Compound & Symmetry & System & Functional & Remark & Surface formation energy [J m-2] \\
\hline
VB & I41/amd & (110) surface, 4.2 Å film & MACE-MPA-0 (machine-learned potential) & - & 3.40 \\
(100)-oriented tetragonal Ac2MgO4 surface & I4/mmm & 3.9 Å film & r2SCAN & - & 0.96 \\
(11-20)-oriented trigonal LaCa4Sr2 surface & P3m1 & 3.9 Å film & PBEsol & - & 0.57 \\
(10-10)-oriented trigonal Co2RhLa6 surface & P-31m & 12.1 Å film & HSE06 & doubtful: it includes the strain energy of another functional's geometry & 0.93 \\